Simulation summary

Formula; Space group; Case; Functional; Remark; Result
Ru2Ba4SO7; C2/m; -; PET-MAD-S 1.6 (machine-learned potential); -; "shear modulus (Hill average) 39.18 GPa; Young's modulus (Hill average) 103.1 GPa; Poisson's ratio (Hill average) 0.316; longitudinal speed of sound in a polycrystal 4.742 km/s; transverse speed of sound in a polycrystal 2.462 km/s; elastic Debye temperature 322.7 K"
Ga6Al2Se5S3; P3m1; -1.5% biaxial strain in the (0001) plane; HSE06+D3; -; volume 23.4 Å³/atom
Mn4N3; I4/mmm; -; DFT (PBEsol); -; volume 8.8 Å³/atom
Mo6Ta; Fmmm; -; r2SCAN+SOC; doubtful: it includes the strain energy of another functional's geometry; energy relative to the I4/mmm structure 37.70 meV/atom